According to PBE+D3(BJ), As<sub>4</sub>Li<sub>4</sub>SiSn in Amm2 (constrained to the Li<sub>4</sub>SnSiP<sub>4</sub> lattice) has a density of states within about 0.2 eV of the Fermi level of 0.205 states/eV per atom.
According to PBEsol, GeNiPt<sub>3</sub>Si<sub>3</sub> in Pm has a density of states within about 0.2 eV of the Fermi level of 0.281 states/eV per atom.
According to PBEsol, CN<sub>2</sub>Nb<sub>4</sub>Ta<sub>2</sub> in C2 (+0.5% strain applied along the [001] axis) has a density of states within about 0.2 eV of the Fermi level of 0.321 states/eV per atom, an energy relative to the unstrained cell of 0.368 meV/atom and a uniaxial stress, positive in tension of 1.756 GPa.
At the PBEsol level, CoMnS<sub>2</sub>Te<sub>2</sub> in Pm (+3.6% (001) biaxial strain) (remark: doubtful) shows a density of states within about 0.2 eV of the Fermi level of 0.674 states/eV per atom, a spin polarisation near the Fermi level of 13.90 % and a largest spin moment on one atom of 2.900 μB.
According to r²SCAN+rVV10, Mg7Ta in Fm-3m (+3% uniaxial strain along [001]) (remark: doubtful) has a density of states within about 0.2 eV of the Fermi level of 0.347 states/eV per atom.
According to PBEsol+D3(BJ), the Ag-Cu-Sn compound AgCuSn in I4mm (at 16 GPa) has a density of states within about 0.2 eV of the Fermi level of 0.238 states/eV per atom and a mean Fermi velocity of 11.08 10⁵ m/s.
At the r²SCAN level, the zirconium tantalum niobium silicide Zr<sub>2</sub>TaNbSi<sub>4</sub> in P2/m (+2% (100) biaxial strain) shows a density of states within about 0.2 eV of the Fermi level of 0.548 states/eV per atom, an energy relative to the unstrained cell of 6.129 meV/atom and a mean in-plane stress, positive in tension of 2.596 GPa.
At the PBEsol level, the Ti-Nb-Cu compound TiNbCu<sub>3</sub> in I4mm (+1.5% equibiaxial strain in (001), other strain components zero) shows a density of states within about 0.2 eV of the Fermi level of 0.598 states/eV per atom, a spin polarisation near the Fermi level of 2.53 %, a largest spin moment on one atom of 0.184 μB, an energy relative to the unstrained cell of 5.950 meV/atom and a mean in-plane stress, positive in tension of 4.867 GPa.